Calculated properties

[PET-OMAD-S (machine-learned potential)] Zn3Cd2S4Te (No. 160): bulk modulus = 60 GPa
[PBEsol] YGe2 (I41/amd), +2% biaxial strain in the (001) plane: density of states within about 0.2 eV of the Fermi level = 0.328 states/eV per atom, energy relative to the unstrained cell = 7.586 meV/atom, mean in-plane stress, positive in tension = 2.761 GPa
[PBEsol] CuPt4CoRu2 (No. 123), (001)-plane biaxial strain: -1%: lattice constant a = 3.751 Å, lattice constant c = 7.722 Å, density = 16.89 g/cm³, mean distance to the nearest neighbour = 2.652 Å, shortest distance from Co to its first shell of neighbours = 2.652 Å, longest distance from Co to its first shell of neighbours = 2.676 Å
[PBEsol] VCdF6 (No. 225), opposite spins on successive (111) layers: largest spin moment on one atom = 0.827 μB, energy relative to the ferromagnetic start = 6.33 meV per V atom
[r2SCAN] FeScGe (No. 139), opposite spins on successive (100) layers: net moment = 0.00 μB/atom
[PBEsol] Al3GaP3As (No. 160): bulk modulus = 83 GPa
[HSE06] CoWAs2 (P63/mmc): density of states within about 0.2 eV of the Fermi level = 0.376 states/eV per atom, shear modulus (Hill average) = 114.8 GPa, Young's modulus (Hill average) = 289.4 GPa, elastic constant C11 = 313.1 GPa, elastic constant C12 = 126.4 GPa, elastic constant C13 = 149.3 GPa
[SCAN+rVV10] YFe2C6 (P6/mmm), on the lattice of YFe2O6: net moment = 0.63 μB/atom
[vdW-DF-C09] Ti2MgHfP2 (No. 107) (remark: doubtful: the average over energy may be far from the value at the Fermi level itself, and can even change the other way): density of states within about 0.2 eV of the Fermi level = 0.931 states/eV per atom
[MS2] Mo2V7 (No. 12), under an applied pressure of 6 GPa: density of states within about 0.2 eV of the Fermi level = 1.342 states/eV per atom
[HSE06] Pb5Be2S5Se2 (No. 8): calculated smallest direct gap = 1.689 eV
[PBEsol] URb2Br6 (No. 225), (001)-plane biaxial strain: +1.5%: largest spin moment on one atom = 1.922 μB, energy relative to the unstrained cell = 0.679 meV/atom, mean in-plane stress, positive in tension = 0.212 GPa
[LDA] SeO2 (No. 19), sheared by +1.2% between the [100] and [001] axes: calculated smallest direct gap = 3.404 eV
[MACE-MPA-0 (machine-learned potential)] Zn2CdSeTe2 (No. 156), under uniaxial strain of +1.5% in the [11-20] direction: volume = 30.2 Å³/atom
[GAM] LiSeAsS (No. 8) (remark: doubtful): mean electronic relative permittivity = 14.45, long-wavelength refractive index (mean over directions) = 3.801
[r2SCAN+rVV10] Ti2V3Se7Te3 (No. 156), in the unit cell of Hf3Ti2Se7Te3: mean distance to the nearest neighbour = 2.606 Å, mean distance from the V site to its 6 nearest neighbours = 2.628 Å
[mBJ] WHgO4 (No. 88) (remark: doubtful): hole mass (harmonic mean over directions) = 2.801 m_e
[PBEsol+DMFT] Ni5Mg (No. 65): largest lasting moment of a d shell in the paramagnet = 0.245 μB, largest instantaneous moment of a d shell = 1.006 μB, mass enhancement of the quasiparticles = 2.089
[r2SCAN] MoBaPO6 (No. 149): mean electron mass = 1.12 m_e
[PBEsol] SnPbSeTe (No. 99), +3% [001] uniaxial strain, lateral dimensions fixed: mean distance to the nearest neighbour = 2.959 Å, shortest distance from Se to its first shell of neighbours = 2.797 Å, longest distance from Se to its first shell of neighbours = 3.438 Å
[HSE06] Ni3Pt3FeMn (No. 12): net moment = 1.45 μB/atom
[r2SCAN] CsCl-type InSe: volume = 23.3 Å³/atom
[HSE06@PBE] Sn2ZrHfS8 (No. 12), under biaxial strain of +2.4% in the (001) plane, other dimensions fixed: calculated smallest direct gap = 1.018 eV
[PBEsol] Fe3LaSr2O9 (No. 164), (0001)-plane biaxial strain: +0.5%: net moment = 0.64 μB/atom
[rVV10] C24H16N2 (No. 14) (remark: doubtful: the cell isn't fully relaxed): energy of formation = -0.07 eV/atom
[SevenNet-l3i5 (machine-learned potential)] ordered CdS0.5Te0.5 (No. 160), 12% unlike-species pairs, R3m ordering: volume = 31.0 Å³/atom
[r2SCAN+D3(BJ)] C12H10P2Te2 (No. 1): mean electron mass = 2.35 m_e
[r2SCAN] Cu4Ti3 (No. 139), under uniaxial strain of -1.6% in the [001] direction: net moment = 0.07 μB/atom
[HSE06] CuFeSr2O4 (No. 12), under an applied pressure of 3 GPa: calculated smallest direct gap = 2.616 eV, largest spin moment on one atom = 2.643 μB
[r2SCAN+SOC] In8P7Sb (P-4m2): calculated band gap = 0.60 eV
[mBEEF] LaAsS (Pnma): reflectance at 589 nm = 39.95 %, refractive index at 589 nm = 3.448, refractive index at 193 nm = 1.999, extinction coefficient at 193 nm = 1.961
[rSCAN] CsIF6 (No. 148): volume = 18.8 Å³/atom